Calculated properties

| Formula | Method | Remark | Log10 of the forward rate constant in s⁻¹ (200 °C) | Log10 of the forward rate constant in s⁻¹ (300 °C) | Log10 of the forward rate constant in s⁻¹ (400 °C) | Log10 of the backward rate constant in s⁻¹ (300 °C, per site at unit coverages) |
|---|---|---|---|---|---|---|
| elementary step Co(CH$_3$N(CH$_2$)CH$_2$CH$_2$N(CH$_3$)CH$_3$)Cl$_2$* ⟶ CoCl$_2$* + CH$_3$N(CH$_2$)CH$_2$CH$_2$N(CH$_3$)CH$_3$* on Co/Si-terminated CoSi(100) | harmonic transition-state theory on r²SCAN+rVV10//rev-vdW-DF2 | the same calculation in rev-vdW-DF2 missed its lab check on barriers; the energy of spin polarization is rev-vdW-DF2's; no saddle, as the path falls straight to the products; the slab's lower magnetic state isn't used | 11.9 | 12.1 | 12.3 | 9.3 |
| surface reaction SiH$_2$CH$_2$CHCH$_2$_ads → CH$_2$CHCH$_2$_ads + SiH$_2$_ads on NiSi$_2$(111), Si termination | harmonic transition-state theory on r²SCAN+rVV10//rev-vdW-DF2 | the same calculation in rev-vdW-DF2 missed its lab check on barriers; no saddle, as the path falls straight to the products | 2.8 | 4.7 | 6.1 | 7.1 |